Hf4ScTe4 in I4/m, #87 by DFT (PBEsol) => net magnetic moment 0.00 μB/atom
Hf3Sc4O12 in P-1, #2 by DFT (PBEsol) => calculated least direct gap 4.31 eV, calculated band gap with spin-orbit coupling 4.19 eV
Gd3K3O5NH in Cm, #8 by r2SCAN meta-GGA => density 5.54 g/cm³, energy above competing phases 27 meV/atom, cohesive energy 5.18 eV/atom
Co18Ni14IrCu7 in R3m by r2SCAN meta-GGA => density 9.64 g/cm³, energy above competing phases 26 meV/atom, cohesive energy 4.61 eV/atom, states at Fermi level 0.70 per eV per atom
Al3Ga4Zn3Ge3N13 in P6_3, #173 by HSE06 hybrid DFT => calculated least direct gap 3.05 eV, calculated band gap with spin-orbit coupling 3.05 eV
CaRhOHTe2 in P3m1, #156 by r2SCAN+rVV10 => formation energy -1.33 eV/atom
IrAsTe in P2_13, #198 by r2SCAN+rVV10 => calculated band gap 1.04 eV
Ti3Mg13O14 in Pm-3m, #221 by r2SCAN meta-GGA => bulk modulus 158 GPa
AlPtBa in P-6m2, #187 by r2SCAN meta-GGA => net magnetic moment 0.00 μB/atom
ThSn2O4 in I4/mmm by HSE06 hybrid DFT => calculated band gap 1.27 eV
As2TeSe2 in Pnma, #62 by r2SCAN+rVV10 => volume 26.4 Å³/atom
Zr15Ge6C10 in P-3m1, #164 by r2SCAN meta-GGA => calculated band gap 0.00 eV